Compound & Symmetry & Method & Remark & Site magnetic moment (max.) [μB] & μ0M [T] & abs(P(EF)) [%] & Energy of the lowest non-ferromagnetic order relative to the ferromagnetic state [meV per magnetic atom] \\
\hline
Hf2Co5NiB2 & P4/mbm & r2SCAN & the magnetic order is undecided & 0.93 & 0.17 & 49 & -8 \\